DFT results

| Crystal | Space group | Method | Result |
|---|---|---|---|
| Mg4MnTe4Se | #82 | r2SCAN+rVV10 | per-axis rms displacement of Mg atoms from equilibrium at 298 K 0.138 Å; per-axis rms displacement of Mn atoms from equilibrium at 298 K 0.138 Å; per-axis rms displacement of Te atoms from equilibrium at 298 K 0.128 Å; per-axis rms displacement of Se atoms from equilibrium at 298 K 0.123 Å |
| BaTiTeO6 | #149 | r2SCAN | per-axis rms displacement of Ba atoms from equilibrium at 298 K 0.098 Å; per-axis rms displacement of Ti atoms from equilibrium at 298 K 0.082 Å; per-axis rms displacement of Te atoms from equilibrium at 298 K 0.070 Å; per-axis rms displacement of O atoms from equilibrium at 298 K 0.095 Å |
| Sr2ScGaSe5 | Cmc21 | r2SCAN+rVV10 | per-axis rms displacement of Sr atoms from equilibrium at 298 K 0.108 Å; per-axis rms displacement of Sc atoms from equilibrium at 298 K 0.096 Å; per-axis rms displacement of Ga atoms from equilibrium at 298 K 0.100 Å; per-axis rms displacement of Se atoms from equilibrium at 298 K 0.097 Å |
| TbBS3 | #33 | r2SCAN | per-axis rms displacement of Tb atoms from equilibrium at 298 K 0.095 Å; per-axis rms displacement of B atoms from equilibrium at 298 K 0.095 Å; per-axis rms displacement of S atoms from equilibrium at 298 K 0.097 Å |